[r2SCAN, calibrated] magnesium silver antimonide (Mg2Ag6Sb) (space group P4_2/mnm), element: Sb: IS (121Sb) = -0.37 mm/s